## SrZn3(CO3)4 (R32, no. 155)
r2SCAN results
pressure coefficient of the band gap dE_g/dP: 28.7 meV/GPa
computed dE_g/d ln V: -3.18 eV
computed direct-gap volume deformation potential aV: -3.28 eV
bulk modulus: 111 GPa

## Ag4P3Se4 (P-1)
r2SCAN results
pressure coefficient of the band gap dE_g/dP: 18.4 meV/GPa
computed dE_g/d ln V: -0.54 eV
bulk modulus: 29.2 GPa

## K3AlAs2 (P-1)
r2SCAN+rVV10 results
pressure coefficient of the band gap dE_g/dP: 45.7 meV/GPa
computed dE_g/d ln V: -0.88 eV
computed direct-gap volume deformation potential aV: -0.88 eV
bulk modulus: 19.3 GPa

## CuCrHfSe4 (Imma)
r2SCAN results
pressure coefficient of the band gap dE_g/dP: -34.7 meV/GPa
computed dE_g/d ln V: 2.66 eV
computed direct-gap volume deformation potential aV: 2.66 eV
relative change in magnetic moment per unit volumetric strain, (dM/M)/(dV/V): 0.52
bulk modulus: 76.7 GPa

## Sr2Al3O6F (P-1, no. 2)
r2SCAN results
pressure coefficient of the band gap dE_g/dP: 62.4 meV/GPa
computed dE_g/d ln V: -5.38 eV
computed direct-gap volume deformation potential aV: -5.73 eV
bulk modulus: 86.2 GPa

## CaTiGeO5 (C2/c, no. 15)
r2SCAN results
pressure coefficient of the band gap dE_g/dP: 25.0 meV/GPa
computed dE_g/d ln V: -2.95 eV
computed direct-gap volume deformation potential aV: -0.98 eV
bulk modulus: 118 GPa

## Al4SnTe7 (Pmn2_1, no. 31)
r2SCAN+rVV10 results
pressure coefficient of the band gap dE_g/dP: -103 meV/GPa
computed dE_g/d ln V: 2.20 eV
computed direct-gap volume deformation potential aV: 3.31 eV
bulk modulus: 21.4 GPa

## InAlTeO6 (P-31c, no. 163)
r2SCAN results
pressure coefficient of the band gap dE_g/dP: 52.4 meV/GPa
computed dE_g/d ln V: -9.21 eV
computed direct-gap volume deformation potential aV: -9.59 eV
bulk modulus: 176 GPa

## In4SnSe8 (R3m, no. 160)
r2SCAN+rVV10 results
pressure coefficient of the band gap dE_g/dP: 58.3 meV/GPa
computed dE_g/d ln V: -2.78 eV
computed direct-gap volume deformation potential aV: -3.16 eV
bulk modulus: 47.7 GPa

## YMoO3 (Pnma, no. 62)
r2SCAN+U results
pressure coefficient of the band gap dE_g/dP: -24.8 meV/GPa
computed dE_g/d ln V: 4.48 eV
computed direct-gap volume deformation potential aV: 4.48 eV
relative change in magnetic moment per unit volumetric strain, (dM/M)/(dV/V): 0.31
bulk modulus: 181 GPa

## FeAlCrO4 (C2/c)
r2SCAN+U results
pressure coefficient of the band gap dE_g/dP: 6.1 meV/GPa
computed dE_g/d ln V: -1.21 eV
computed direct-gap volume deformation potential aV: -1.18 eV
relative change in magnetic moment per unit volumetric strain, (dM/M)/(dV/V): 0.16
bulk modulus: 197 GPa

## NaLa(SeO3)2 (P21/c)
r2SCAN results
pressure coefficient of the band gap dE_g/dP: -1.2 meV/GPa
computed dE_g/d ln V: 0.06 eV
computed direct-gap volume deformation potential aV: -0.17 eV
bulk modulus: 54.4 GPa

## Y2Au5F21 (P2/c, no. 13)
r2SCAN results
pressure coefficient of the band gap dE_g/dP: 29.2 meV/GPa
computed dE_g/d ln V: -0.93 eV
computed direct-gap volume deformation potential aV: -1.25 eV
bulk modulus: 32.0 GPa

## Bi2NiAlO6 (R3, no. 146)
r2SCAN+U results
pressure coefficient of the band gap dE_g/dP: -15.4 meV/GPa
computed dE_g/d ln V: 1.94 eV
computed direct-gap volume deformation potential aV: 0.61 eV
relative change in magnetic moment per unit volumetric strain, (dM/M)/(dV/V): 0.32
bulk modulus: 126 GPa

## Y2O2(SO4) (yttrium oxysulfate) (C2/c, no. 15)
r2SCAN results
pressure coefficient of the band gap dE_g/dP: 21.6 meV/GPa
computed dE_g/d ln V: -2.84 eV
computed direct-gap volume deformation potential aV: -2.42 eV
bulk modulus: 131 GPa

## Sr5Ge2N6 (C2/c, no. 15)
r2SCAN results
pressure coefficient of the band gap dE_g/dP: 51.3 meV/GPa
computed dE_g/d ln V: -4.13 eV
computed direct-gap volume deformation potential aV: -4.45 eV
bulk modulus: 80.5 GPa